Li2InGaO4 (space group I-4), at 3 GPa; GGA-PBEsol; calculated band gap: 2.31 eV
ZrTa2C (space group Cmmm), +1% biaxial strain parallel to (001); GGA-PBEsol; lowest optical phonon at the zone centre (negative if imaginary): 111.7 cm⁻¹